DFT results

crystal	functional	mean atoms-in-molecules (AIM) charge on Rb [e]	mean atoms-in-molecules (AIM) charge on Sn [e]	mean atoms-in-molecules (AIM) charge on Si [e]	mean atoms-in-molecules (AIM) charge on O [e]
wadeite-type O9Rb2Si3Sn	DFT-r2SCAN	0.89	2.74	3.33	-1.61